We ran r2SCAN+DMFT at 600 K, paramagnetic on Li2Mn4N3 [P2_1/c] and found that its largest DMFT instantaneous on-site magnetic moment (z component) is 4.04 Bohr magnetons, its maximum persistent local magnetic moment along one axis in the paramagnetic state (DMFT) is 3.88 Bohr magnetons and its energy gap from paramagnetic DMFT is 0.0 eV.